Within HSE06, the complex formed by Mg replacing Hf and a missing O atom in HZO (HfZrO4) in Pc (O site, 2 Hf + 1 Zr neighbours at a mean 2.11 Å, net moment 0 μB at charge +2 and 1 μB at charge +1) (remark: one charge is never the lowest (negative U); from an extrapolated curve; such values missed their lab check) is found to have a Franck–Condon relaxation energy in charge state +2 after a vertical transition from charge state +1 of 2.79 eV and a Franck–Condon relaxation energy in charge state +1 after a vertical transition from charge state +2 of 4.37 eV.